DFT results

Q: What does MACE-MPA-0 (machine-learned potential) give for In3PSb2 (space group Imm2) (-0.75% uniaxial strain along [100])?
A: The atomic volume is 32.4 Å³ per atom.